Calculated properties

Task: estimate the r²SCAN-D4//ωB97X-D3(BJ) result for the appearance of Cl⁺ from gaseous HfCl(NH2)2 under electron impact (co-products: Hf(NH2)2 + 2 e⁻) (remark: not checked against measurements; the spin-orbit correction may lower a closed shell slightly too much).
Answer: Eth (thermochemical, 0 K) 18.74 eV